Simulation summary

Sn2GeSiO8 [P2/m], neutral Si-on-Ge antisite, 48-atom cell, from the pure elements; DFT-PBEsol; defect formation energy: -2.61 eV
CuIrMo$_{6}$ [P4/mmm], neutral missing Cu atom, vs. pure elements, 32 atoms/cell; DFT-PBE; defect formation energy: 2.51 eV
cristobalite-type BPO$_{4}$ [I$\bar{4}$], neutral missing B atom, vs. pure elements, 48 atoms/cell; PBE+D3(BJ) (remark: doubtful: it includes the strain energy of another functional's geometry); defect formation energy: 11.19 eV
Ga$_{6}$P$_{2}$AsSb$_{3}$ [P3m1], neutral missing Ga atom (site 6 of 6), vs. pure elements, 36 atoms/cell; PET-OMat-S (machine-learned potential); defect formation energy: 2.08 eV
Cd3SSeTe [P3m1, no. 156], neutral tellurium on the sulfur site, (0001) biaxial strain ε = -1.5% (indexed on the ordered crystal's axes), 24 atoms per cell, elemental reference states; PBEsol+D3(BJ) (remark: doubtful: it includes the strain energy of another functional's geometry); defect formation energy: 0.61 eV
Ge$_{5}$C [P3m1], neutral interstitial He, supercell size: 24 atoms, chemical potential limit: Ge-rich; DFT-PBEsol; defect formation energy: 0.81 eV
IrWO$_{6}$ [P4/mmm], neutral W on the Ir site, vs. pure elements, 32 atoms/cell; DFT-r2SCAN (remark: doubtful); defect formation energy: -7.06 eV
WMoC [P3m1], neutral W interstitial, 27-atom cell, from the pure elements; PET-OMat-S (machine-learned potential); defect formation energy: 7.06 eV
Mo3IrCuAl3 [P3m1], neutral Ir interstitial, 32-atom cell, from the pure elements; DFT (LDA) (remark: doubtful: it includes the strain energy of another functional's geometry); defect formation energy: -2.43 eV
MoW$_{2}$S$_{6}$, neutral missing W atom (site 1 of 2) in a sheet, vs. pure elements, 27 atoms/cell; revPBE (remark: doubtful: it includes the strain energy of another functional's geometry); defect formation energy: 6.65 eV
Be$_{2}$KBO$_{3}$F$_{2}$ [R32], neutral interstitial Li, vs. pure elements, 36 atoms/cell; r²SCAN+rVV10 (remark: doubtful: it includes the strain energy of another functional's geometry); defect formation energy: 1.67 eV
AgAl6 [C2/m], neutral Ag-on-Al antisite (next to 2 Ag and 10 Al), 28-atom cell, Al-rich; DFT-PBE (remark: doubtful: it includes the strain energy of another functional's geometry); defect formation energy: -0.11 eV
CuBa$_{2}$O$_{2}$Se [P4/mmm], neutral missing Cu atom, vs. pure elements, 24 atoms/cell; PET-OMat-S (machine-learned potential); defect formation energy: 0.61 eV
Al$_{2}$InP$_{2}$As [Imm2], neutral missing In atom, vs. pure elements, 30 atoms/cell; MACE-MPA-0 (machine-learned potential); defect formation energy: 2.36 eV
InSc$_{2}$YN$_{4}$ [R3m], neutral missing Sc atom (site 1 of 2), vs. pure elements, 32 atoms/cell; BLYP (remark: doubtful: it includes the strain energy of another functional's geometry); defect formation energy: 9.06 eV
BiSnSbTe$_{4}$ [R3m], neutral native Te interstitial, vs. pure elements, 28 atoms/cell; r²SCAN+rVV10 (remark: doubtful: it includes the strain energy of another functional's geometry); defect formation energy: 1.94 eV